Compound & Symmetry & Case & Method & Remark & E$_{vac}$ − E$_F$ [eV] \\
\hline
NbTi$_2$ & I4/mmm & (001) face, 8.7 Å thick & r2SCAN+SOC & - & 3.3 \\
RuPt8 & I4/mmm & (110) surface, 11.7 Å film & r²SCAN & - & 5.7 \\
NiSe2 & I41/amd & (001) surface, 9.7 Å film & r²SCAN & - & 5.0 \\
BiIn$_3$Se & P2$_1$/m & (001) face, 9.6 Å thick & HSE & doubtful & 3.9 \\
MgPSn & P4/nmm & (100) face, 13.1 Å thick & r2SCAN+SOC & - & 4.2 \\
GaTi$_3$ & Pm$\bar{3}$m & (111) face, 13.7 Å thick & SG4 & - & 4.3 \\
AuSbYb & - & thin film exposing the (10$\bar{1}$0) face, around 8 Å in thickness & LDA & - & 4.6 \\
Cu$_2$Ni$_3$Ru & P3m1 & (11$\bar{2}$0) face, 7.6 Å thick & BEEF-vdW & - & 4.6 \\
Sn$_2$Ta & I4/mcm & (101) face, 4.3 Å thick & rVV10 & doubtful: the cells may differ in a second way, such as a distortion that only some of them made, so their differences needn't come from the stated change & 4.5 \\
CoNiPdPt & I$\bar{4}$m2 & (100) face, 7.5 Å thick & r²SCAN & - & 4.9 \\
Al$_2$Cu$_3$Zn & Imma & (001) face, 18.8 Å thick & vdW-DF2 & doubtful & 4.8 \\
MgLa2Y & I-4m2 & (100) surface, 7.4 Å film & GGA-PBEsol & - & 3.1 \\
InLaSc & P4/nmm & (001) face, 7.8 Å thick & MS-PBEl & - & 2.4 \\
WNi2 & Immm & (110) surface, 8.5 Å film & r²SCAN & - & 5.1 \\
Sc$_4$SiTe$_3$ & I4/mmm & (100) face, 8.5 Å thick & GGA-PBEsol & - & 3.5 \\
BaIn2Ga2 & I4/mmm & (100) surface, 9.5 Å film & GGA-PBEsol & - & 3.7 \\
Au$_2$GaZr & Fm$\bar{3}$m & (110) face, 4.6 Å thick & HSE & - & 4.2 \\
Ti3Ni2Si4 & C2/m & (001) surface, 6.8 Å film & r²SCAN & - & 4.1 \\
Co$_2$Hf$_2$Zn & - & thin film exposing the (010) face, slab thickness of about 10 Å, indexed in the ordered cell, Co atoms nearest the surface replaced with Fe & GGA-PBEsol & - & 4.1 \\
NTi$_2$Zn MAX phase & - & (10$\bar{1}$0) face, 10.3 Å thick & r²SCAN & - & 4.0 \\
Al$_5$AuRu$_4$ & P4/mmm & (110) face, 6.4 Å thick & LDA & - & 5.0 \\
Nb$_2$Pt & I4/mcm & (101) face, 8.0 Å thick & r2SCAN+D3(BJ)-ATM+SOC & - & 4.3 \\
Ni8Cu3 & C2/m & (100) surface, 11.3 Å film & r²SCAN & doubtful & 4.6 \\
ScTi2Sb & Cmcm & (110) surface, 7.8 Å film & GGA-PBEsol & - & 3.6 \\